Crystal & Symmetry & Case & experimental value & Functional & Remark & Result \\
\hline
SmSF (100) & P4/nmm, tetragonal & 3.9-Å-thick slab & - & DFT (PBEsol) & - & surface formation energy 0.49 J m-2 \\
Ni8SnAs2 (100) & P-1, triclinic & 8.2-Å-thick slab & - & DFT (r2SCAN) & - & DOS within ~0.2 eV of E_F 0.781 states/eV per atom \\
Sc3As2S (010) & Immm, orthorhombic & 8.0-Å-thick slab & - & HSE03 & - & E_vac − E_F 3.33 eV \\
AgBiSTe & P4/nmm & (100) surface, 7.0 Å film & - & DFT (LDA) & - & E_vac − E_F 5.16 eV \\
CoPt2Ni3 (10-10) & P-3m1, trigonal & 4.6-Å-thick slab & - & DFT (PBEsol) & - & net magnetization 0.82 μ_B/atom \\
Mg2SSe & Pmmn & (010) surface, 16.0 Å film & - & SCAN & - & electron affinity χ 2.68 eV \\
CsBr3 (caesium tribromide) & Pnma, orthorhombic & (010) surface, 13.1-Å-thick slab & - & DFT (LDA) & doubtful: it includes the strain energy of another functional's geometry & surface formation energy 0.11 J m-2 \\
AgP3O8 (110) & C2/m, monoclinic & 8.2-Å-thick slab & - & hybrid DFT (HSE06) & - & electron affinity χ 2.48 eV \\
Pd3Si & I-4 & - & Pd3Si (Pnma): formation enthalpy -253 kJ/mol (298 K) & hybrid DFT (HSE06) & - & E_form -0.74 eV/atom \\
MnAl2Ge (001) & Cmcm, orthorhombic & 15.7-Å-thick slab & - & hybrid DFT (HSE06) & doubtful & E_vac − E_F 3.95 eV \\
AgSn4Sb5 (110) & I4/mmm, tetragonal & 12.0-Å-thick slab & - & SOGGA & - & E_vac − E_F 4.46 eV \\
δ-gallium sesquioxide & - & neutral Ga vacancy defect (site 2 of 2), 40-atom supercell & - & LAK & - & net spin magnetic moment per cell 3 Bohr magnetons; largest atomic spin magnetic moment 0.303 Bohr magnetons \\
Cs2PoI6 (111) & Fm-3m, cubic & 13.5-Å-thick slab & - & TM & - & surface formation energy 0.09 J m-2 \\
ZrTaSi & P4/nmm, tetragonal & - & - & DFT (PBEsol) & - & DOS within ~0.4 eV of E_F 0.443 states/eV per atom \\
Mo2Ru3Ni3 & P-6m2, hexagonal & Ag at the Ru position, 1 out of 9 & - & DFT (r2SCAN) & - & substitutional energy 1.55 eV \\
Sc2Pd2Sn & R-3m & - & - & PBEsol+DMFT & - & max. long-lived d moment (PM state) 0.012 Bohr magnetons; max. d-shell μ_inst 0.730 Bohr magnetons; quasi-particle mass in units of the bare band mass 1.004 \\